Task: estimate the r²SCAN+rVV10 result for CH4/a-InGaZnO4, clean amorphous surface (molecular adsorbate, areal density 0.86 nm⁻²) (remark: one small patch, and a learned potential made the glass).
Answer: shortest bond from adsorbate C to surface Zn 2.63 angstrom and largest adsorption-induced change in C-H bond length 0.011 angstrom